Simulation summary

GGA-PBEsol run on Lu2Pt5Si2 (space group P4/mmm) finished: frequency of the lowest Γ-point optical mode (negative values denote imaginary frequencies) = 71.40 cm-1
SevenNet-l3i5 (machine-learned potential) run on AuNiSn4 (space group I-4m2) finished: frequency of the lowest Γ-point optical mode (negative values denote imaginary frequencies) = -49.10 cm-1
PET-OMAD-S (machine-learned potential) run on BaIn6Si2 (space group P4/mmm) finished: frequency of the lowest Γ-point optical mode (negative values denote imaginary frequencies) = 24.51 cm-1
SevenNet-l3i5 (machine-learned potential) run on SrLaZn2Si2 (space group P-3m1) finished: frequency of the lowest Γ-point optical mode (negative values denote imaginary frequencies) = 68.26 cm-1
PET-MAD-S 1.6 (machine-learned potential) run on K3InH2F4 (space group C2/m) finished: frequency of the lowest Γ-point optical mode (negative values denote imaginary frequencies) = 71.99 cm-1
MACE-MPA-0 (machine-learned potential) run on YZrGe (space group P4/nmm) finished: frequency of the lowest Γ-point optical mode (negative values denote imaginary frequencies) = 93.03 cm-1
GGA-PBEsol run on Ni6AlGaSi4 (space group P6/mmm) finished: frequency of the lowest Γ-point optical mode (negative values denote imaginary frequencies) = 93.42 cm-1
PET-OMat-S (machine-learned potential) run on Pt4Al (space group I4/m) finished: frequency of the lowest Γ-point optical mode (negative values denote imaginary frequencies) = 70.44 cm-1
SevenNet-0+D3(BJ) (machine-learned potential) run on CBrN (space group R3m) finished: frequency of the lowest Γ-point optical mode (negative values denote imaginary frequencies) = 84.74 cm-1
GGA-PBEsol run on Mg2SnCdTe4 (space group C2/m) finished: frequency of the lowest Γ-point optical mode (negative values denote imaginary frequencies) = 51.03 cm-1
GGA-PBEsol run on MgRuNi2C (space group P4/mmm) finished: frequency of the lowest Γ-point optical mode (negative values denote imaginary frequencies) = 142.0 cm-1
MACE-MPA-0 (machine-learned potential) run on Ba2CaRuO6 (space group I4/m) (remark: not the ground state) finished: frequency of the lowest Γ-point optical mode (negative values denote imaginary frequencies) = 13.69 cm-1
PET-OMat-S (machine-learned potential) run on La8P3NS3 (space group R-3m) finished: frequency of the lowest Γ-point optical mode (negative values denote imaginary frequencies) = 76.78 cm-1
MACE-MPA-0 (machine-learned potential) run on Au5Al3 (space group P4/mmm) finished: frequency of the lowest Γ-point optical mode (negative values denote imaginary frequencies) = 24.44 cm-1
HSE06 hybrid DFT run on MgPbZn2Se2S2 (space group Cm) finished: frequency of the lowest Γ-point optical mode (negative values denote imaginary frequencies) = 30.00 cm-1
r2SCAN+D3(BJ) run on C34H20F4O2 (space group P-1) finished: frequency of the lowest Γ-point optical mode (negative values denote imaginary frequencies) = 52.72 cm-1
MACE-MPA-0+D3(BJ) (machine-learned potential) run on Mg4Nb2Se9 (space group P63/m) finished: frequency of the lowest Γ-point optical mode (negative values denote imaginary frequencies) = -119.0 cm-1
r2SCAN+D3(BJ) run on C2H4Sb4 (space group Cc), at 3 GPa finished: frequency of the lowest Γ-point optical mode (negative values denote imaginary frequencies) = 56.11 cm-1
GAM run on KBa2O6Br (space group R-3) finished: frequency of the lowest Γ-point optical mode (negative values denote imaginary frequencies) = 45.41 cm-1, R(589 nm) = 13.16 %, refractive index at 589 nm = 2.137, extinction coefficient at 589 nm = 0.044, refractive index at 193 nm = 2.462, extinction coefficient at 193 nm = 0.547
GGA-PBEsol run on ZrFeCoGa (space group F-43m) finished: frequency of the lowest Γ-point optical mode (negative values denote imaginary frequencies) = 208.4 cm-1
GGA-PBEsol run on CdZnS2 (space group P-4m2), +1.6% biaxial strain in the (110) plane finished: frequency of the lowest Γ-point optical mode (negative values denote imaginary frequencies) = 44.11 cm-1
GGA-PBEsol run on BaSr4Mg4 (space group I4/mmm) finished: frequency of the lowest Γ-point optical mode (negative values denote imaginary frequencies) = 27.57 cm-1
GGA-PBEsol run on Mg4ZnSe5 (space group R3m) finished: frequency of the lowest Γ-point optical mode (negative values denote imaginary frequencies) = 32.71 cm-1, ⟨ε∞⟩ = 5.233, orientationally averaged refractive index in the long-wavelength limit = 2.288
MACE-MPA-0 (machine-learned potential) run on CoPt12Rh3 (space group P4/mmm) finished: frequency of the lowest Γ-point optical mode (negative values denote imaginary frequencies) = 45.71 cm-1